Calculations on a neutral Ge vacancy (site 8 of 8) in SnGe4 [Cm] (30-atom cell, Ge-rich) with HSE (remark: doubtful: it includes the strain energy of another functional's geometry) yield a defect formation energy of 2.38 eV. With rev-vdW-DF2, we obtain for a neutral Cd interstitial in CdHg2Zn3S6 [P3m1] (48-atom cell, from the pure elements) (remark: doubtful: it includes the strain energy of another functional's geometry) a defect formation energy of 0.99 eV. Calculations on a neutral C interstitial defect (C_{i}) in ScCu5Ga7 intermetallic [C2] (26-atom simulation cell, with respect to the elemental phases) with vdW-DF2 (remark: doubtful: it includes the strain energy of another functional's geometry) yield a defect formation energy of 3.21 eV. With r²SCAN, we obtain for a neutral Zr vacancy in HfZrN2 [P-6m2] (48-atom cell, from the pure elements) a defect formation energy of 3.94 eV. With revTPSS, we obtain for a neutral missing Al atom (v_{Al}) (next to 3 As and 1 P) in Al3Ga3P4As2 [Cm] (36-atom simulation cell, with respect to the elemental phases) (remark: doubtful: it includes the strain energy of another functional's geometry) a defect formation energy of 3.90 eV. With GGA-PBEsol, we obtain for a neutral As vacancy in InGa2N2As [P3m1] (24-atom cell, from the pure elements) a defect formation energy of 1.31 eV. With PET-OMat-S (machine-learned potential), we obtain for a neutral Au antisite on the Pd site (Au_{Pd}) in Pd3Au3Ag intermetallic [P6_3/m] (28-atom simulation cell, with respect to the elemental phases) a defect formation energy of -0.05 eV. Calculations on a neutral C interstitial in TiTe [I41md] (36-atom cell, Ti-rich) with r²SCAN yield a defect formation energy of 2.02 eV.